crystal & system & method & remark & result \\
\hline
hydrogenated amorphous carbon (a-C:H) with 36% H (modelled as C96H54) & reaction C=C + HF → C(F)-CH of one molecule with one C=C bond, at one 1.35 Å bond picked for a low transition state, with the attacked C bonded to 3 C, and the double bond's other C to 3 C at angles of 109° and 115° to the bond, in the product & r2SCAN+rVV10 & the glass is a bond-switching model & QTAIM charge of the attacked C center 0.40 e; Bader charge of the double bond's other C -0.01 e; Bader effective charge of the F atom originating from the molecule -0.64 e; atoms-in-molecules (AIM) net charge of the transferred hydrogen 0.04 e \\
an α-In2Se3-type monolayer of Ga2Se3 in its polar form & the polar form is taken with its fourfold metal below and sixfold above, in an applied vertical field D/ε0, positive upward, atoms held fixed & HSE06 on r2SCAN+rVV10 geometries & not checked against measurements & α$_{zz}$/ε_0 (out-of-plane electronic polarizability per area, from the slope of potential step vs. field) 8.03 Å \\